DFT results

[RPBE//rev-vdW-DF2] O adsorbed as a single atom on Ru(0001) carrying 1.9 CH3C(NCH3)2 fragments/nm², 1.59 nm² cell, Me-amd: N,N'-dimethylacetamidinate (remark: the same calculation in rev-vdW-DF2 missed its lab check on clean surfaces; the clean surface's cell may differ in width): change in adsorption energy from the clean surface (positive if weaker) = 0.03 eV